Simulation summary

Ta4CP2N (P-3m1) was studied in DFT-r2SCAN, where its density equals 12.59 g/cm³, its mean distance to the nearest neighbour equals 2.296 Å, its lattice constant a equals 3.293 Å, its lattice constant c equals 11.40 Å and its mean distance from the Ta site to its 3 nearest neighbours equals 2.208 Å.
Within r2SCAN+D3(BJ)-ATM, Ag3 K1 Se4 Zr1 (P-43m, #215) is found to have a calculated smallest direct gap of 2.142 eV.
SrCuAs (P63/mmc) was studied in DFT-HSE06, where its calculated band gap equals 0.56 eV.
Within PBEsol+SOC, Mn2Pt3 (I4/mmm) (remark: not the ground state) is found to have a magnetic moment of 1.63 μB per atom.
C1 Ge1 Si6 (P3m1, #156) was studied in DFT-r2SCAN, where its density of states within about 0.2 eV of the Fermi level equals 0.090 states/eV per atom.
Mg1 Si1 Zr1 (P-6m2, #187) was studied in DFT-PBEsol, where its elastic Debye temperature equals 398.2 K.
B3 P2 Sb1 (P3m1, #156) ((0001) biaxial strain, ε = -0.5%) was studied in PBE0, where its calculated band gap equals 1.54 eV.
Ag1 Al2 Au2 Sr1 (C2/m, #12) was studied in DFT-HSE06, where its calculated band gap equals 0.00 eV.
Within DFT-PBEsol, Al2 As1 Cu1 Te2 (I-4m2, #119) is found to have a volume of 25.5 Å³ per atom.
P2 Si1 Ti1 (Pm, #6) (at the lattice parameters of ZrSiP$_2$) was studied in DFT-HSE06, where its calculated band gap equals 0.00 eV.
Within DFT-PBEsol, As1 Be1 Na1 (P6$_3$/mmc, #194) is found to have a lowest optical phonon at the zone centre (negative if imaginary) of 66.60 cm⁻¹, a mean lattice thermal conductivity at 300 K of 10.40 W/(m K), a lattice thermal conductivity across the c axis at 300 K of 14.35 W/(m K), a lattice thermal conductivity along the c axis at 300 K of 2.491 W/(m K) and a mean lattice thermal conductivity at 300 K with a single isotope of each element of 10.40 W/(m K).
Within AM05, In1 P1 S1 (P2$_1$/m, #11) is found to have a formation energy of -0.29 eV per atom.
Within DFT-r2SCAN, CuAg (P6/mmm) is found to have a lowest optical phonon at the zone centre (negative if imaginary) of -59.91 cm⁻¹.
Within r2SCAN+D3(BJ), V2Al (Cmcm) is found to have a density of states within about 0.2 eV of the Fermi level of 0.817 states/eV per atom.
Within r2SCAN+SOC, Al1 Hf1 Sc2 (P4/mmm, #123) is found to have a formation energy of -0.24 eV per atom.
Within rMS-RPBEl, Co1 Ir1 Nb1 Ru1 (Pmmm, #47) ((001) biaxial strain, ε = +0.8%) is found to have a volume of 13.8 Å³ per atom.